Calculated properties

r²SCAN predicts that rhombohedral YKCs2H6 (R-3m) has a density ρ of 2.81 g/cm³, an energy relative to competing phases of 85 meV atom⁻¹ and a cohesive energy E_c of 2.40 eV per atom.

r2SCAN+rVV10 gives MnIn17Ga18As35Te (Pm) a density ρ of 5.48 g/cm³, an energy relative to competing phases of 31 meV atom⁻¹, a cohesive energy E_c of 3.33 eV per atom and an electronic density of states at the Fermi level N(E_F) of 0.00 per eV per atom.

r2SCAN+rVV10 predicts that monoclinic ZnN4H8Cl2 (C2/m) has a density ρ of 2.42 g/cm³, an energy relative to competing phases of 150 meV atom⁻¹ and a cohesive energy E_c of 3.30 eV per atom.

r²SCAN gives NaSr2Y(CN2)4 (P-1) a density ρ of 3.12 g/cm³, an energy relative to competing phases of 45 meV atom⁻¹ and a cohesive energy E_c of 5.73 eV per atom.